Simulation summary

At the SevenNet-0 (machine-learned potential) level, Ba substituting for Sr (next to 12 Al, 3 Ca and 1 Sr) in Sr3CaAl8 (R3m) (1 in 12) shows an energy of substitution of 0.15 eV.
At the EAM (force field) level, Al3Cu5Pt4Ta2Ti2 (Fmm2) (remark: doubtful: it relaxed to a cell whose proportions differ from the given one's by over 8%) shows a mean atomic volume of 14.5 Å^3/atom.
At the PBEsol+DMFT level, a (001)-oriented surface of Fe3Pt4Ti2 (C2/m) (15.3 Å thick film) shows a largest screened d-shell local moment in the paramagnetic phase of 2.704 Bohr magnetons and a largest unscreened (instantaneous) d-shell local moment of 2.838 Bohr magnetons.
According to hybrid DFT (HSE06), Pb5S5SeSn (P3m1) has a calculated width of the largest electronic gap close to EF of 0.644 eV and a calculated energy separation between the highest filled and lowest empty states of 0.644 eV.